First-principles data

TiVS4 (I41md) by HSE06 (remark: doubtful: it includes the strain energy of another functional's geometry) → energy of mixing from TiS2 and VS2 in the P42/mnm structure 31.94 meV/atom